Calculated properties

- Be$_{2}$MnNi (#225): DFT-r2SCAN average volume per atom 9.6 A^3/atom
- Ca$_{2}$Cl$_{2}$NiO$_{2}$ (#139): r2SCAN+U+rVV10 average volume per atom 15.8 A^3/atom
- F$_{2}$NY$_{2}$ (#164): r2SCAN+rVV10 average volume per atom 13.8 A^3/atom
- F$_{7}$FeMnNa (#15): r2SCAN+U average volume per atom 14.2 A^3/atom
- AgHTe (#198): DFT-r2SCAN average volume per atom 26.7 A^3/atom
- LiBeCl3 (C2221): r2SCAN0 average volume per atom 21.4 A^3/atom
- CoF$_{6}$Mn (#148): DFT-PBE average volume per atom 12.4 A^3/atom
- Hg$_{3}$K$_{2}$Te$_{4}$ (#21): HSEsol average volume per atom 34.2 A^3/atom
- LaOPZn (#129): DFT-r2SCAN average volume per atom 18.1 A^3/atom
- BrCl$_{2}$LaY (#12): DFT-r2SCAN average volume per atom 30.8 A^3/atom
- H3PO2 (Cmc21): r2SCAN+D4 average volume per atom 13.5 A^3/atom
- GaLu$_{3}$O$_{6}$ (#14): DFT-HSE06 average volume per atom 12.0 A^3/atom